Computed values

formula & symmetry & theory & optical dielectric constant & phonon contribution to the static permittivity & RI & Δn & sub-gap reflectivity R & electronic polarizability α$_e$ [Å³ per formula unit] \\
\hline
BiAuSeS & No. 160 & r2SCAN and r2SCAN+rVV10 & 9.52 & 20.2 & 3.09 & 0.097 & 0.261 & 21.0 \\